## α-cristobalite SiO2(101) surface with 4.9 single silanol groups per nm², band of the O-H stretch of hydrogen-bonded OH bonded to Si (the lower in wavenumber of 2 such; one mode per cell) at the reacting site after the step O-H* + SiMe2(NMe2)2 → O-SiMe(NMe2)2* + CH4, 1.6 nm² cell
r2SCAN+rVV10 results
remark: not checked against measurements; the product may have lower forms
infrared intensity per cell for polarization perpendicular to the surface: 1000 km/mol

## bare Si(100), with buckled dimers (p(2×2)), band of the N-C stretch of CH2 bonded to C and N (mixed with the rock of CH3 bonded to C; the lower in wavenumber of 2 such; 2 modes per cell) at the reacting site after the step Hf(NEtMe)4 → Hf(NEtMe)3* + NEtMe*, 1.2 nm² cell
PBEsol results
remark: not checked against measurements; the product may have lower forms; rough, from few k-points
per-cell infrared absorption intensity summed over x and y in the surface plane: 99 km/mol